Computed values

## Rb2LuGaBrCl5 (P1)
PET-OMAD-S (machine-learned potential) results
remark: doubtful: the cell and its end members may not have kept one structure
alloy formation enthalpy from the R-3 parent compounds Rb2LuGaBr6 and Rb2LuGaCl6: -5.180 meV/atom